CoCl2(10-14) with one added CoCl2 unit, reaction CoI* + Cl* → CoClI(g) at the added Co atom (originally bonded to 4 Cl), 1.49 nm² cell
functional: RPBE//r2SCAN+rVV10
remark: not checked against measurements; its electronic state is in doubt
energy to desorb the etch product: 0.36 eV

beta-ZrF4 (-111), reaction Zr(HCOO)3* + F* → Zr vacancy + ZrF(HCOO)3(g) at a top Zr atom (originally bonded to 6 F), A = 1.80 nm² per surface cell
functional: RPBE//r2SCAN+rVV10
remark: not checked against measurements
energy to desorb the etch product: 0.14 eV

6-coordinate surface site on α-AlF3(01-12), reaction Al(SCH3)2* + F* → Al vacancy + AlF(SCH3)2(g) at a top Al atom (originally bonded to 6 F), A = 1.92 nm² per surface cell
functional: RPBE//r2SCAN+rVV10
remark: not checked against measurements
energy to desorb the etch product: 2.47 eV

surface-fluorinated monoclinic HfO2(-111) (F coverage: 18.3 atoms/nm²), reaction Hf(HCOO)* + 3 F* → Hf vacancy + HfF3(HCOO)(g) at a top Hf atom (originally bonded to 6 F; already out on the surface, 6.3 Å from its lattice site), with surface reconstruction, 1.31 nm² surface cell
functional: HSE06-D3(BJ)//r2SCAN+rVV10
remark: not checked against measurements; includes a rearrangement of the surface; the surface has many rebuilt forms, and lower ones may exist; the surface is metastable, as it has a lower form
energy to desorb the etch product: 2.89 eV